Computed values

Mg4La2PtPd [Amm2], (010) surface, 8.5 Å film | DFT-HSE06 | work function: 3.23 eV
Co2Te2ClBr [#25], ultrathin sheet, 2L | DFT-r2SCAN (remark: doubtful) | work function: 6.37 eV
Cu5Mg [#12], (100) surface, 3.9 Å thin film | r2SCAN+D3(BJ)-ATM | work function: 4.40 eV
InAu4Si [#2], (100) surface, 4.5 Å thin film | DFT (LDA) | work function: 4.74 eV
WOF3 [Cmcm], sheet, 2 layers | DFT-HSE06 | work function: 5.44 eV
CoPtCu2 [I-4m2], (100) surface, 7.4 Å film | DFT-PBEsol | work function: 4.97 eV
La3Sb2S [#164], (10-10) surface, 3.8 Å thin film | DFT-r2SCAN | work function: 2.43 eV
Ni8Ir2Fe [#12], (110) surface, 10.3 Å thin film | vdW-DF | work function: 4.57 eV